CaLa₄Ag₅ (P4/mmm) by r²SCAN -> electronic density of states at the Fermi level N(E_F) 0.76 per eV per atom
LiSr3PtO6 (R-3c) by r²SCAN -> electronic density of states at the Fermi level N(E_F) 0.50 per eV per atom